DFT results

PBEsol gives orthorhombic GeSiO₄ (space group Cmmm) ((001) plane strained biaxially by +2%) a static dielectric constant of 14.1.
PBEsol gives 2H delafossite silver aluminum oxide a static dielectric constant of 10.6.
PBEsol gives orthorhombic dipotassium trisulfide (space group Cmc2₁) ((001) plane strained biaxially by +3%) a static dielectric constant of 8.0.
PBEsol gives InGa3P4 (space group R3m) (+3% biaxial strain in the (0001) plane, other dimensions held) (remark: doubtful) a static dielectric constant of 14.8.